Computed values

orthorhombic zinc orthostannate (001) [spinel (100)] deposited on orthorhombic V2MoO8(010) | r2SCAN+rVV10 | work per unit area to separate the interface into two free surfaces 0.961 J/m² | shortest film–substrate distance 1.74 Å | interface dipole -1.47 eV
Nb3Mn on amorphous Al2O3 | r2SCAN with HSE06 band edges (remark: a learned potential made the glass; doubtful) | barrier height ΦBp 4.71 eV
Ti2C (Fd-3m) | DFT-r2SCAN | ΔEf -0.75 eV per atom
Fm-3m ScS(100) on I4/mcm Ba3SiO5(001) | r2SCAN+rVV10 | shortest film–substrate distance 1.90 Å | interface dipole 3.28 eV
cubic cadmium telluride (100) deposited on tetragonal HgCdTe2(001) [zincblende (100)] | r2SCAN+rVV10 with HSE06 band edges | VBO (film − the substrate) -0.210 eV | CBO (film − the substrate) 0.649 eV
platinum(001)/barium oxide (110) interface | r2SCAN+rVV10 | film–substrate separation 2.30 Å
Al0.875Ga0.125P0.6875Sb0.3125–AlPSb (Sb content 6.25%) heterointerface on a (001) AlAs0.4375P0.5625 substrate | HSE06 + spin-orbit coupling | CBO (second layer − the first layer) -0.158 eV | VBO (first layer − the second layer) 0.774 eV | calculated band gap Eg of the first layer 1.21 eV | calculated band gap Eg of the second layer 1.83 eV
monolayer ZrS2 on ZrSiTe | r2SCAN+rVV10 | unrelaxed work of separation W_sep 0.260 J/m² | vertical separation dz at the interface 3.44 Å | work function Φ of the contact 4.90 eV | change in E_vac after adding the 2D layer 0.433 eV